At the HSE06 on r2SCAN geometries level, an H atom (neighbours Ga at 1.63 Å (which has 3 O), Zn at 1.84 Å (4 O); nearest O at 2.48 and 2.50 Å) at an O vacancy holding one H (charge -1; as H on metal; the missing O was bonded to 1 In, 1 Ga and 1 Zn; nearest metals In at 1.5 Å, Ga at 1.7 Å, Zn at 1.9 Å, Zn at 3.4 Å and Zn at 3.4 Å) in amorphous InGaZnO4 with a low mass density of 5.24 g cm⁻³ (remark: such values missed their lab check, which had only other elements; a learned potential made the glass; metals trap two of the electrons, and in HSE06 such forms are almost never as stable as charge +1) shows a quadrupole coupling C_Q of ²H of 0.048 MHz and a field-gradient asymmetry η of 0.56.